Simulation summary

According to DFT (r2SCAN), ordered Mg$_{0.5}$Zn$_{0.5}$O(102) surface in No. 122 (outermost layer MgZnO$_2$, subsurface MgZnO$_2$, from the bulk band edges) has a VBM depth below vacuum of 6.04 eV.